BaLa$_2$S$_4$ in Pnma, No. 62, 600 K by r2SCAN+rVV10 -> ω at 50% κ$_{ph}$ accumulation (100 nm grains) 47 cm-1, ω at 90% κ$_{ph}$ accumulation (100 nm grains) 111 cm-1